We ran RPBE on substitutional Mn on the Sc site at the Al3Sc(111)/Ti(0001) coincidence interface (one impurity atom per 0.87 nm², near-coincidence match of 1:4 surface cells, in-plane rotation 0°, misfit accommodated by straining the titanium -1.6% and -1.6%) (remark: the same calculation in r2SCAN missed its lab check; an idealized interface, with no sites tried inside the Ti; the conductor would break within itself first) and found that its solute-induced change in the work of separation per solute atom in the Rice-Wang model, solute on the Al3Sc side after fracture (negative = embrittling) is 0.37 eV.
When a N atom occupying an O lattice site in wurtzite zinc(II) oxide (P6_3mc, hexagonal) (charge state q = 0, spin S = 1/2, defect density 1×10²⁰ cm⁻³) is calculated with PBEsol (partly with r2SCAN force constants) + T-matrix and Boltzmann transport (remark: the same calculation in r2SCAN missed its lab check; leaves out scattering by the defect's spin or reorientation; the change in the bonds probably reaches beyond the atoms calculated; the longest shear waves are probably too slow; sensitive to a small gap between the defect's levels), the mean rate of pure mass-difference scattering of phonons by defects at 0.5 THz is 1.1e-05 ns⁻¹ and the mean rate of pure mass-difference scattering of phonons by defects at 1 THz is 0.00016 ns⁻¹.
When an Al atom occupying a C lattice site in 4H-carborundum (C_k site, net magnetic moment 1 μB when the charge is +4 and 2 μB when it is +3) is calculated with HISS (remark: it has rearranged away from the named sites; the spin is unsure; an unsure charge correction), the ΔQ (+4/+3) is 7.08 amu^½ Å and the maximum ionic displacement between the +4 and +3 charge states is 1.29 angstrom.
We ran LC-ωPBE-D3(BJ)/SMD//B3LYP-D4 on the aqueous cleavage of the Si-O bond of Si-OH at a corner of the cage Si4O6, whose other corners bear H (a cluster model of SiO2) by OH⁻ (plus 3 explicit H2O, etchant conc. 1 M, proceeding associatively) (remark: this method missed its lab check) and found that its relative Gibbs energy of the pre-reactive complex (25 °C, separated reactants as zero) is -29.9 kJ mol⁻¹, its relative Gibbs free energy of TS1 (Si-O bond forming and 2 H transfers, 25 °C, separated reactants set to zero) is 32.7 kJ mol⁻¹, its ΔG(INT1, adduct) at 25 °C relative to separated reactants is -23.0 kJ mol⁻¹, its TS2 free energy at 25 °C referenced to infinitely separated reactants (Si-O bond forming, 2 H transfers) is 23.4 kJ mol⁻¹, its Gibbs free energy of the second intermediate (adduct) relative to the separated reactants at 25 °C is -2.7 kJ mol⁻¹ and its G(TS3, Si-O breaking) − ΣG(isolated reactants) at 25 °C is -0.9 kJ mol⁻¹.
When the band of the symmetric Hf-N stretch of N bonded to two C and Hf (mixed with the rock of CH3 bonded to N; symmetric N-C stretch of CH3 bonded to N; one mode per cell) at the reacting site after the step Si-H* + Hf(NMe2)4 → Si-Hf(NMe2)3* + HNMe2 on Si0.5Ge0.5(100)-(2×1) with the single dangling bond of every dimer atom passivated by H (1.2 nm² supercell) is calculated with GGA-PBEsol (remark: not checked against measurements; one random arrangement of the alloy; the product may have lower forms; rough, from few k-points), the IR intensity per cell summed over both in-plane directions is 0.6 km/mol.
When an In atom (bonded to 6 O; 3.74 Å from the defect) at interstitial H (charge -1; as H on metal; nearest metals In at 1.9 Å, In at 2.2 Å, Ga at 2.9 Å, Zn at 2.9 Å and In at 3.1 Å) in a-In–Ga–Zn–O with cation ratio In:Ga:Zn = 10:1:1 is calculated with LAK on r2SCAN geometries (remark: such values missed their lab check, which had only other elements; a learned potential made the glass; usually not the lowest form at this charge), the ¹¹⁵In NQCC (C_Q) is -201 MHz.
We ran r²SCAN on a Ge atom occupying a Zr lattice site complexed with an Al atom occupying a Zr lattice site in monoclinic zirconium oxide (P2_1/c, monoclinic) (charge -3, atom: Al with 6 O at 1.86 to 2.07 Å, part of the defect) and found that its ground-state Bader charge of Al is 2.53 e.
When an adsorbed Co monomer at a type-B step (triangular microfacet) on Os(0001) is calculated with GGA-PBEsol (remark: the same calculation in r2SCAN+rVV10 missed its lab check on metal adatoms), the adsorption energy at the base of the step, with respect to an isolated atom (negative means binding) is -5.482 eV.